Computed values

Crystal, System, Theory, Remark, Result
"TiN(111), with a full layer of O in the places of the next N, after adsorbing 9.7 F per nm²", "reaction 1/2 F2(g) → F(surface), 0.93 nm² cell", rev-vdW-DF2//r2SCAN+rVV10, "not checked against measurements; a rebuilt layer, which a real surface needn't reach", average ΔE of reaction over the coverage range from zero to the present coverage -3.47 eV; interval-averaged reaction energy (coverage from 6.5/nm² to the current coverage) -3.37 eV
H₂O on O/Rh(111) at an O precoverage of 7.9 atoms/nm², cell cross-section 1.01 nm^2, rev-vdW-DF2, "the layer rearranges into a higher form than its reference, and a lower one may exist; the search may have missed a lower arrangement of the layer", nearest surface Rh distance from adsorbate O 2.22 Å; O–H bond distance in the adsorbate 0.98 Å
Langmuir–Hinshelwood step cyclo[C(CHCH₂)CH(O)CHCHCHCH](a) + O(a) → cyclo[C(CHCH)CH(O)CHCHCHCH](a) + OH(a) over Ru(10-15), -, r2SCAN+rVV10//rev-vdW-DF2, not checked against measurements, "energy change of the surface reaction, each species adsorbed on its own 0.25 eV"
amorphous oxide with a metal composition of In:Ga:Zn = 3:1:1, "O atom (bonded to 3 In; 2.37 Å from the defect) at interstitial H (charge +1; as a hydroxyl; nearest metals In at 2.5 Å, In at 2.8 Å, In at 2.9 Å, In at 3.1 Å and In at 3.1 Å)", LAK on r2SCAN geometries, such values missed their lab check; a learned potential made the glass, ¹⁷O quadrupole coupling constant (C_Q) 5.66 MHz
amorphous oxide with a metal composition of In:Ga:Zn = 1:1:2, "O atom (bonded to 2 In and 1 Ga; 3.43 Å from the defect) at an O vacancy holding one H (charge -1; as H on metal; the missing O was bonded to 1 In and 2 Zn; nearest metals Zn at 1.6 Å, Zn at 1.9 Å, In at 2.0 Å, Zn at 3.0 Å and Zn at 3.1 Å)", LAK on r2SCAN geometries, "such values missed their lab check; a learned potential made the glass; it may ionize in a larger cell; metals trap two of the electrons, and in HSE06 such forms are almost never as stable as charge +1", ¹⁷O quadrupole coupling constant (C_Q) 4.11 MHz
single adatom of H on a one-layer-thick WSe₂ sheet, -, r2SCAN+rVV10, -, "shortest distance to an W atom at the most stable adsorption site 1.85 Å; adatom z coordinate at its ground-state site, with the clean surface's topmost atom at z = 0 -1.66 Å; Bader partial charge at the energetically preferred site -0.35 e; abs(m_s) of the adatom from Hirshfeld partitioning, lowest-energy adsorption site 0.02 Bohr magnetons"
isolated Ga⁰–Kr⁰ atom pair, "lowest-energy state found, with respect to the isolated atoms", scalar-relativistic r2SCAN, not checked against measurements, pair potential V(r) at r = 2 Å 3.171 eV; pair potential V(r) at r = 2.2 Å 1.589 eV; pair potential V(r) at r = 2.4 Å 0.780 eV; pair potential V(r) at r = 2.6 Å 0.364 eV; pair potential V(r) at r = 2.8 Å 0.153 eV; pair potential V(r) at r = 3 Å 0.050 eV
aqueous cleavage of the Sn-O bond of Sn(CH3)(OH)2-OSn(OH)2CH3 (a cluster model of a tin-oxo resist) by acetic acid, "1 M etchant, 3 extra explicit solvent waters, competing path to the lowest found, bond from metal to incoming group forms first", LC-ωPBE-D3(BJ)/SMD//B3LYP-D4, "this method missed its lab check; rough, as a constrained structure stands in for a saddle; the metal has fewer neighbors than in many solids, so may react far more easily than its film; the metal may hold too few waters; ωB97M-V's barriers on metals are below measured ones; forms with a further bridge, which can be much lower, were left out", Gibbs free energy barrier at 25 °C (largest rise from the reactants or any preceding minimum) 29.2 kJ/mol